Computed values

| compound | space group | functional | magnetic moment per atom [μB/atom] |
|---|---|---|---|
| MgCs₂I₂Br₂ | I4/mmm | r2SCAN+rVV10 | 0.00 |
| Mo₄SiP₃ | P6̄m2 | r²SCAN | 0.00 |
| ScPt2In | Fm-3m | GGA-PBE | 0.00 |
| PtBa₂O₂ | I4/m | HSE | 0.00 |
| Au₃InC₆N₆ | P3̄1m | r2SCANh | 0.00 |
| Na3ScBr6 | P-31c | r²SCAN | 0.00 |
| NiK₂O₂ | R3̄m | r²SCAN | 0.00 |
| UPtAs | P3m1 | r²SCAN | 0.91 |
| GaSrLiN₂ | P2₁/c | HSEsol | 0.00 |
| Fe₄BaKAs₄ | Cmmm | r²SCAN | 0.00 |
| SnBa₂I₆ | P3̄m1 | r2SCAN+rVV10 | 0.00 |
| AuPtLa | C2/m | r2SCAN+rVV10 | 0.00 |